First-principles data

1. Sc4AlC2Pb (P-6m2): DFT (LDA) theoretical band gap 0.00 eV
2. C5FeS5 (C2/c): HISS theoretical smallest direct gap 3.183 eV
3. copper silver vanadium oxide CuAg3V4O12 (Immm), biaxial ε_∥ = -1.5%, (001) plane: DFT-PBEsol volume 9.8 Å³ per atom
4. AuIn2 intermetallic (Pnma), biaxial ε_∥ = -1%, (001) plane: DFT-r2SCAN longest distance from Au to its first shell of neighbours 3.145 Å, strain normal to the (001) plane 0.838 %
5. LuNbO4 (I41/a), on the lattice of LuBiO4: DFT-HSE06 (remark: doubtful) hole mass (harmonic mean over directions) 2.300 m_e
6. titanium sulfide TiS3 (P21/m), +4.5% shear deformation between [010] and [001]: rev-vdW-DF2 energy relative to the unstrained cell 2.497 meV/atom, shear stress 0.944 GPa
7. magnesium scandium hafnium oxide MgSc2HfO6 (R3): MACE-MPA-0 (machine-learned potential) (remark: without LO-TO splitting) highest zone-center phonon 650 cm⁻¹
8. Lu3Ru2Zn4 intermetallic (C2/m): PET-OMat-S (machine-learned potential) shear modulus (Hill average) 31.60 GPa, Young's modulus (Hill average) 83.66 GPa, Poisson's ratio (Hill average) 0.324, longitudinal speed of sound in a polycrystal 3.522 km/s, transverse speed of sound in a polycrystal 1.799 km/s, elastic Debye temperature 226.2 K
9. Ti4FeNi3 (P4/mmm): DFT-r2SCAN volume 13.2 Å³ per atom
10. barium germanide BaGe2 (P-3m1): r²SCAN+D3(BJ) (remark: doubtful: it includes the strain energy of another functional's geometry) formation energy -0.60 eV per atom
11. lead titanium oxide Pb2Ti2O5 (P4/mmm): SevenNet-l3i5 (machine-learned potential) (remark: without LO-TO splitting) highest zone-center phonon 628 cm⁻¹
12. PbSrCu2Lu2Te6 (Amm2): DFT-HSE06 theoretical smallest direct gap 1.676 eV
13. LaMnTiSn2 intermetallic (I-4m2): MS-PBEl (remark: doubtful) density of states within about 0.2 eV of the Fermi level 0.712 states/eV per atom, spin polarisation near the Fermi level -27.59 %, largest spin moment on one atom 3.547 μB
14. V5Ir (Cmmm), +1.5% biaxial strain in the (100) plane: PET-OMAD-S (machine-learned potential) volume 13.2 Å³ per atom
15. Zr2Au4Mg3 (C2/m), on the lattice of Zr2Au4Zn3: r²SCAN+SOC density of states within about 0.2 eV of the Fermi level 0.508 states/eV per atom
16. Cs2InCl5 (P4/mmm), +1% uniaxial strain along [100]: HSE06+BSE binding energy of the lowest direct exciton 1.375 eV, refractive index at 589 nm with excitons 1.785
17. TiPbGeO5 (C2/c), pressurized to 16 GPa: DFT-HSE06 onset of strong absorption (10 per μm) 3.656 eV, reflectance at 589 nm 16.08 %, refractive index at 589 nm 2.339, extinction coefficient at 589 nm 0.000, refractive index at 193 nm 2.245, extinction coefficient at 193 nm 0.839
18. strontium iron aluminum selenide SrFeAlSe4 (P4/nbm), pressurized to 2 GPa: DFT-PBEsol volume 24.2 Å³ per atom
19. uranium palladium antimonide UPdSb2 (P4/nmm), biaxial ε_∥ = +3%, (001) plane: DFT-r2SCAN magnetic moment 0.00 μB per atom
20. B5NPSb3 (Cm): DFT-PBEsol volume 13.9 Å³ per atom
21. PtS2F2 (C2/m), pressurized to 1.5 GPa: r²SCAN+rVV10 density of states within about 0.2 eV of the Fermi level 0.418 states/eV per atom
22. Ni4BiSn2Sb (I4/mmm): r²SCAN+rVV10 formation energy 0.15 eV per atom
23. Bi2O2Se (I4/mmm): WC theoretical band gap 0.37 eV
24. Ag2AuCu5 intermetallic (Immm): DFT-PBEsol formation energy 0.04 eV per atom